According to r²SCAN+rVV10, a CuInP$_2$Se$_6$ monolayer with the CuInP$_2$S$_6$ prototype structure (at -4% biaxial strain, relaxed from a polar start, dipole pointing down) (remark: this method missed its lab check; it has no polar well) has a mobile-ion displacement above the layer middle of -0.025 Å.